DFT results

DFT-r2SCAN gives NbCs3H8 (Cm) an energy separation ΔE to the next valence band of 0.01 eV.
DFT-r2SCAN gives RhScP (P21/m) a reflectivity (450 nm) of 48 %, a reflectivity (550 nm) of 48 %, a reflectivity (633 nm) of 47 % and a reflectivity (650 nm) of 47 %.